[rev-vdW-DF2] reaction 13/15 Al3Ta(s) + TaBr5(g) → 14/15 Ta2Al(s) + 5/3 AlBr3(g) (remark: this method missed its lab check, putting depositions too far uphill): electronic contribution to the reaction energy = -0.63 eV, Gibbs free energy of reaction at 200 °C and 1 bar partial pressure of each gas = -1.28 eV, Gibbs free energy of reaction at 300 °C and 1 bar partial pressure of each gas = -1.40 eV, Gibbs free energy of reaction at 400 °C and 1 bar partial pressure of each gas = -1.52 eV
[GGA-PBEsol] Ni [Fm-3m], kink in the step along [011] on the (100) surface, unreconstructed, from the vicinal (11 -2 1) surface with kinks 7.3 Å apart and terraces 9.0 Å wide, for the Ni atom with 6 neighbours within 2.94 Å: displacement u_⊥ from the bulk lattice site (normal to the vicinal plane, positive outwards) = -0.14 Å, mean bond-length relaxation (d − d_bulk)/d_bulk = -2.8 %, occupied d-band center relative to the Fermi level = -1.62 eV, atomic moment μ_at = 0.77 μB